one Nb atom on free-standing monolayer 1H-TaS2 with O in place of one S of the upper face, at the transition state for passing through
functional: rev-vdW-DF2
shortest Nb-Ta distance: 2.67 angstrom
deformation energy of the sheet: 5.34 eV